DFT results

- Ba4Cu3Ag3 intermetallic (P21/m, #11), (2,2) superlattice: DFT (r2SCAN) mean Cu–neighbor distance (3 nearest neighbors) 2.868 Å, mean Ag–neighbor distance (3 nearest neighbors) 2.954 Å